Compound	Symmetry	Case	Method	Result
monoclinic Ca1 F2 N2	C2/m	(102̄) surface, top layer NF, then Ca, from the bulk band edges	HSE06	electron affinity χ 1.26 eV
CrB-type ZrPt	-	(021) surface, top layer Pt, then Zr	r²SCAN	direction-averaged surface stress (tensile positive) 0.7 N/m
hexagonal Si₃N₄ (silicon nitride)	P6₃/m	diffusion of interstitial Al, β-phase, singly positive	r²SCAN	energy barrier for migration along [0 0 1] 0.58 eV
orthorhombic B1 F1 Mg2 O3	Pnma	(210) surface, top layer O₂F, then O	r²SCAN	theoretical band gap at the surface 4.70 eV